Computed values

When the NiSi(010) surface step CH3C(CH2)NCH2(ad) → CH3C(CH2)NCH(ad) + H(ad) (Ni/Si-terminated, cell edges b < a < c) is calculated with optB88-vdW//rev-vdW-DF2 (remark: the same calculation in rev-vdW-DF2 missed its lab check), the activation energy from the adsorbed reactant is 1.55 eV and the apparent activation energy relative to the gas-phase reactant is -1.88 eV.